Simulation summary

crystal	case	theory	remark	result
H-atom loss on electron ionization of gaseous HCOF (products: FCO⁺ + H + 2 e⁻)	-	CCSD(T)//ωB97X-D3(BJ)	not checked against measurements	thermodynamic threshold (T = 0 K) 13.61 eV
free pair of neutral titanium and hafnium atoms	lowest electronic state found, the interaction energy over the bare nuclei's repulsion	scalar-relativistic r²SCAN	not checked against measurements; r2SCAN's free Ti atom has a configuration that isn't the lowest in CCSD(T); lacks spin-orbit coupling, which matters here	screening function of the repulsive pair potential at 1.6 Å 0.000315; screening function of the repulsive pair potential at 1.8 Å -1.17e-05; screening function of the repulsive pair potential at 2 Å -0.000138
amorphous In-Zn oxide (In:Zn = 1:3)	In atom (bonded to 5 O; 3.95 Å from the defect) at interstitial H (charge -1; as H on metal; nearest metals Zn at 1.7 Å, Zn at 1.8 Å, In at 2.7 Å, Zn at 2.7 Å and Zn at 2.9 Å)	LAK on r²SCAN geometries	such values missed their lab check, which had only other elements; a learned potential made the glass; usually not the lowest form at this charge	¹¹⁵In nuclear quadrupole coupling constant (C_Q) -174 MHz
amorphous InGaZnO4 generated with a cooling rate of 3 K/ps	Ga atom (bonded to 5 O; 3.67 Å from the defect) at an O vacancy (charge 0; the missing O was bonded to 1 In, 1 Ga and 1 Zn; nearest metals Ga at 1.5 Å, Zn at 1.8 Å, In at 1.8 Å, In at 3.4 Å and Zn at 3.4 Å)	LAK on r²SCAN geometries	such values missed their lab check; a learned potential made the glass	nuclear quadrupole coupling constant C_Q of ⁷¹Ga -12.6 MHz
the gas-phase reaction HfCpCl3 + HOSiH2OSiH2OH → Hf(OSiH2OSiH2OH)Cl3 + CpH	path: direct proton transfer from the second OH; second reactant: a molecular model of a pair of neighbouring silanols; surface modeled: silica	transition-state theory with Eckart tunneling on ωB97M-V//ωB97X-D3(BJ)	not checked against measurements	log10(k∞/k_coll) at 100 °C -11.3; log10(k∞/k_coll) at 200 °C -10.7; log10(k∞/k_coll) at 300 °C -10.3; log10(k∞/k_coll) at 400 °C -10.0
a-HfO2 (6.7 OH/nm²)	reaction O-H* + Hf(NMe2)4 → O-Hf(NMe2)3* + HNMe2 (Hf(NMe2)4 = tetrakis(dimethylamido)hafnium) at a full inhibitor layer of 1,3-dimethylimidazol-2-ylidene (bound by IMe + H* → C5H9N2*; 0.8 per nm²), 1.19 nm² cell, gas at 10 Pa	transition-state theory on rev-vdW-DF2//r²SCAN+rVV10	not checked against measurements; crowded by its periodic images; one patch of a glass that a learned potential made; with estimated vibrations	log10 of the net turnover frequency in s⁻¹ at 150 °C, neglecting competing reactions 4.1; log10 of the net turnover frequency in s⁻¹ at 250 °C, neglecting competing reactions 4.1; log10 of the net turnover frequency in s⁻¹ at 350 °C, neglecting competing reactions 4.0
Al/Rh-terminated RhAl(110): AlH3(N(CH3)3)* -> AlH2(N(CH3)3)* + H*	-	harmonic transition-state theory on RPBE//rev-vdW-DF2	it probably has a faster way to split	log10(k1/s⁻¹), forward step, T = 200 °C 12.9; log10(k1/s⁻¹), forward step, T = 300 °C 13.0; log10(k1/s⁻¹), forward step, T = 400 °C 13.0; log10(k_rev/s⁻¹) at 300 °C, per site at unit coverages 12.4; log₁₀ of the surface reaction probability per collision from the gas phase at 300 °C 0.0
Si	point defect Y_Si, charge 0, spin 1/2, about C1 symmetry, nucleus: Si with 4 Si at 2.35 to 2.36 Å, 5.32 Å from the atom with the most spin	DFT-HSE06	sensitive to the k-mesh; the isotropic part lacks core polarization	isotropic ²⁹Si hyperfine parameter A_iso -29.9 MHz; ²⁹Si anisotropic hyperfine parameter b (with A∥ = a + 2b) -3.76 MHz